LDA gives orthorhombic Ti3NbSi2Ge2 in Pmmm, orthorhombic a density of states within about 0.4 eV of the Fermi energy of 0.622 states/eV per atom. SevenNet-l3i5 (machine-learned potential) gives trigonal ZrHfCN in P3m1, trigonal a C44 of 99.06 GPa, a Hill-averaged Poisson ratio of 0.283, a vL (polycrystal) of 6.387 km s⁻¹, an aggregate shear-wave velocity VS of 3.513 km s⁻¹ and an elastic-constant Debye temperature TD of 501.1 K.